Computed values

With r2SCAN, we obtain for a Ga atom (neighbours O at 1.81, 1.86 and 1.87 Å; H at 1.62 Å; nearest metal Ga at 2.95 Å; 1.62 Å from the defect) at an O vacancy holding two H (charge +1; as two H on metals; the missing O was bonded to 3 Ga and 1 Zn; nearest metals Ga at 1.8 Å, Ga at 2.0 Å, Ga at 2.4 Å, Zn at 2.5 Å and Ga at 3.5 Å) in a-InGaZnO (In:Ga:Zn = 1:4:1) (remark: a learned potential made the glass; the structure isn't a minimum in HSE06; this method's Ga and In couplings were 30 to 70% too small in two measured radicals; the isotropic part lacks core polarization; this form is never the stable one in HSE06) an isotropic ⁶⁹Ga hyperfine coupling of 24.1 MHz, a principal ⁶⁹Ga hyperfine value (smallest in size) of 21.7 MHz, a principal ⁶⁹Ga hyperfine value (middle in size) of 22.4 MHz and a principal ⁶⁹Ga hyperfine value (largest in size) of 28.2 MHz.